{"formula": "H2O* + Cl* → HCl* + OH* on Si-terminated RhSi(011) (MnP-type, b < a < c)", "xc": "optB88-vdW//rev-vdW-DF2", "remark": "the same calculation in rev-vdW-DF2 missed its lab check; a lower minimum lies just before the saddle", "ΔE‡ from the separately adsorbed reactants [eV]": 0.42}